## monoclinic N2H3I3 (space group P2_1/m), neutral iodine vacancy (V_I) (site 2 of 3), 32-atom supercell
r²SCAN+rVV10 results
total spin moment m_s of the cell: 1 Bohr magnetons
largest atomic spin magnetic moment: 0.623 Bohr magnetons